With DFT-PBEsol, we obtain for InGa3TiSb5 (R3m, #160) a formation energy of 0.01 eV/atom.

With DFT-HSE06, we obtain for Al4N3P (Cm) a formation energy of -1.01 eV/atom.

With MS-PBEl, we obtain for Mg2Zr3Cu (P4/mmm, #123) (remark: doubtful: it includes the strain energy of another functional's geometry) a formation energy of 0.02 eV/atom.

With PET-OMat-S (machine-learned potential), we obtain for Sc8CoIr (P-1, #2) a formation energy of -0.29 eV/atom.

With PET-OMat-S (machine-learned potential), we obtain for TiMoC (P31m, #157) a formation energy of -0.52 eV/atom.

Calculations on Mn2RuC6N6 (P-31m, #162) with DFT-r2SCAN (remark: not the ground state) yield a formation energy of -0.07 eV/atom.

Calculations on Ag2In (C2/c, #15) with DFT-PBEsol yield a formation energy of -0.06 eV/atom.

With LDA+SOC, we obtain for Cd5SSe2Te2 (I4mm) a formation energy of -0.36 eV/atom.

With r2SCAN+D3(BJ), we obtain for BeZn3S4 (P-43m) a formation energy of -1.08 eV/atom.

Calculations on YAuNiGe2 (I-4m2) with WC (remark: doubtful: it includes the strain energy of another functional's geometry) yield a formation energy of -0.55 eV/atom.

Calculations on NbCr2Si (Ama2, #40) with DFT-PBEsol yield a formation energy of -0.32 eV/atom.

With DFT-r2SCAN, we obtain for TaIr2In (Fm-3m, #225) a formation energy of -0.28 eV/atom.

Calculations on KCuH2 (C2/m, #12) with PET-OMAD-S (machine-learned potential) yield a formation energy of -0.19 eV/atom.

Calculations on La2Pd4Pt3AuAg2 (Pm, #6) with DFT-r2SCAN yield a formation energy of -0.67 eV/atom.

Calculations on Ag2Au2Sn (Cm, #8) with vdW-DF-cx (remark: doubtful: it includes the strain energy of another functional's geometry) yield a formation energy of -0.07 eV/atom.

Calculations on BaSrLa2Pt8 (Immm) with PET-MAD-S 1.6 (machine-learned potential) yield a formation energy of -0.96 eV/atom.

With DFT (LDA), we obtain for Ge2Sb2O (Cmc2_1, #36) (remark: doubtful: it relaxed to a cell whose proportions differ from the given one's by over 8%) a formation energy of -0.31 eV/atom.

Calculations on Ge5Si3 (Pm) with vdW-DF2 (remark: doubtful: it includes the strain energy of another functional's geometry) yield a formation energy of 0.12 eV/atom.

Calculations on GeAl2O4 (Ama2, #40) with WC (remark: doubtful: it includes the strain energy of another functional's geometry) yield a formation energy of -2.43 eV/atom.

With r2SCAN+D3(BJ)-ATM, we obtain for LaHfNbO6 (P-31c, #163) a formation energy of -3.50 eV/atom.

Calculations on Ba2SnMnO6 (Fm-3m, #225) with DFT-r2SCAN (remark: not the ground state) yield a formation energy of -2.47 eV/atom.

Calculations on YMoN3 (Ama2) with SCAN (remark: doubtful: it includes the strain energy of another functional's geometry) yield a formation energy of -1.12 eV/atom.

With DFT-HSE06, we obtain for IrPdO4 (Cmmm, #65) a formation energy of -0.52 eV/atom.

With DFT-HSE06, we obtain for LiCoBr4 (I-4, #82) a formation energy of -1.01 eV/atom.

With WC, we obtain for MgPdAu6 (I4/mmm, #139) (remark: doubtful: it includes the strain energy of another functional's geometry) a formation energy of -0.25 eV/atom.

Calculations on HfNi2Si2 (I4/mmm) with N12 yield a formation energy of -0.99 eV/atom.

Calculations on Ca2GaSn (Amm2, #38) with SevenNet-l3i5 (machine-learned potential) yield a formation energy of -0.59 eV/atom.

With MACE-MPA-0 (machine-learned potential), we obtain for Bi2Sb4O8Te (P-1, #2) a formation energy of -1.28 eV/atom.

Calculations on Ti2H (C2/m, #12) with DFT-PBEsol (remark: doubtful: it relaxed to a cell whose proportions differ from the given one's by over 8%) yield a formation energy of -0.26 eV/atom.

Calculations on GaHI (Immm) with PBEsol+SOC (remark: doubtful: it includes the strain energy of another functional's geometry) yield a formation energy of -0.25 eV/atom.

Calculations on HgZn4S2Te3 (R3m, #160) with r2SCAN+rVV10 (remark: doubtful: it includes the strain energy of another functional's geometry) yield a formation energy of -0.54 eV/atom.

Calculations on CaInP (P3m1, #156) with PET-OMat-S (machine-learned potential) yield a formation energy of -0.67 eV/atom.